First-principles data

r2SCAN+rVV10 predicts that a single Mg adatom on Ru(0001) (remark: the program warned about an electronic state) has a distance to the nearest Ru atom (at the easiest hop's saddle) of 2.59 Å, a height above the clean surface's outermost atom (at the easiest hop's saddle) of 2.15 Å, a Bader charge (at the easiest hop's saddle) of 1.21 e and a magnitude of its Hirshfeld spin moment (at the easiest hop's saddle) of 0.00 μB.